We ran r2SCAN+rVV10 on NbP2S6 (space group P1) (at 600 K) and found that its phononic part of the thermal conductivity for heat flow along the crystallographic a axis is 2.5 W/(m·K), its κL,b is 2.5 W/(m·K) and its κL along c is 1.1 W/(m·K).
We ran r2SCAN+rVV10 on SnO (space group Pmn21) (evaluated at temperature T = 300 K) and found that its phononic part of the thermal conductivity for heat flow along the crystallographic a axis is 29 W/(m·K), its κL,b is 3.7 W/(m·K) and its κL along c is 7.4 W/(m·K).
We ran r2SCAN+U on MgFeCr4O8 (space group Cm) (evaluated at temperature T = 600 K) and found that its phononic part of the thermal conductivity for heat flow along the crystallographic a axis is 9.2 W/(m·K), its κL,b is 9.3 W/(m·K) and its κL along c is 9.5 W/(m·K).
We ran r2SCAN on SrZnO2 (space group R-3m) (evaluated at temperature T = 300 K) and found that its phononic part of the thermal conductivity for heat flow along the crystallographic a axis is 10 W/(m·K), its κL,b is 10 W/(m·K) and its κL along c is 14 W/(m·K).